Simulation summary

Calculations on a Zn substitutional on Ni in orthorhombic lanthanum zirconium nickel nitride (LaZr2NiN4) in Cmcm, no. 63 (substitution level 1/4) with optB88-vdW yield a near-Fermi-level density of states (DOS, window half-width ≈ 0.4 eV) of 0.337 states/eV per atom. Calculations on Li substituting for Zn (site 3 of 3) in Sc4AuZn3 in P4/mmm (1 in 12) with r2SCAN+SOC yield a near-Fermi-level density of states (DOS, window half-width ≈ 0.4 eV) of 0.671 states/eV per atom. Calculations on rhombohedral Ta2VFe3 intermetallic in R-3m, no. 166 with r2SCAN (remark: doubtful) yield a near-Fermi-level density of states (DOS, window half-width ≈ 0.4 eV) of 0.813 states/eV per atom, a spin polarization near the Fermi level of 16.42 % and a largest on-site spin moment of 2.311 μ_B. With WC, we obtain for tetragonal WRuCo2 intermetallic in P4/mmm, no. 123 a near-Fermi-level density of states (DOS, window half-width ≈ 0.4 eV) of 0.902 states/eV per atom. Calculations on a Re substitutional on Sc in B1 scandium monoselenide (Re doping level: 25%) with r2SCAN+SOC yield a near-Fermi-level density of states (DOS, window half-width ≈ 0.4 eV) of 0.554 states/eV per atom. Calculations on monoclinic Cu2CoRhAl7 intermetallic in C2, no. 5 with r2SCAN yield a near-Fermi-level density of states (DOS, window half-width ≈ 0.4 eV) of 0.293 states/eV per atom and a mixing enthalpy with respect to C2/m Cu2Co2Al7 and C2/m Cu2Rh2Al7 of 5.227 meV per atom. With r2SCAN+rVV10, we obtain for A15 Mo3Pt a near-Fermi-level density of states (DOS, window half-width ≈ 0.4 eV) of 0.971 states/eV per atom. With vdW-DF2, we obtain for a Pb substitutional on In in monoclinic Ni2Au2In intermetallic in C2/c, no. 15 (substitution level 1/6) a near-Fermi-level density of states (DOS, window half-width ≈ 0.4 eV) of 0.629 states/eV per atom.